compound; symmetry; case; theory; result; measured
ZrNiO3; R-3, no. 148; -; r2SCAN; theoretical energy band gap 2.7 eV; -
CdAg4Sc5; P4/mmm, no. 123; fixed Sc5Ag4In cell; r²SCAN-L; theoretical energy band gap 0.0 eV; -
WTi5; Amm2, no. 38; -; PET-OMat-S (machine-learned potential); average volume per atom 17 Å³/atom; -
ordered Ti0.5Zr0.5O2; C2/m, no. 12; [001] axis strained uniaxially by +1.5%; rigid-ion Morse (force field); average volume per atom 14 Å³/atom; -
MgCd2HgS4; I-42m; -0.8% uniaxial strain along [100]; PBE0-1/3; "onset of the high-absorption region (α ≥ 10/μm) 3.943 eV; power reflection coefficient at 589 nm 14.20 %; index of refraction at 589 nm 2.210; extinction coefficient k at 589 nm 0.000; index of refraction at 193 nm 2.371; extinction coefficient k at 193 nm 0.672"; -
Ru2LuBP; Cmcm, no. 63; -; MACE-MPA-0 (machine-learned potential); lowest q = 0 optical phonon frequency ν_opt (minus sign if imaginary) 69.31 cm^-1; -
Al3InBN5; R3m, no. 160; -; TASK; electron effective mass 0.41 m_e; -
chalcopyrite AlCuTe2; -; +3% (001) biaxial strain, out-of-plane dimension fixed; B3LYP; theoretical direct gap Eg,dir 2.204 eV; unstrained AlCuTe2 (chalcopyrite, I-42d): band gap 2.06 eV (300 K)